First-principles data

With r2SCAN+D3(BJ)+SOC, we obtain for Hf3Zr3P2As2 [Cm] (remark: doubtful: it includes the strain energy of another functional's geometry) an energy of mixing from Hf3PAs and Zr3PAs in the Cmcm structure of 1.177 meV/atom.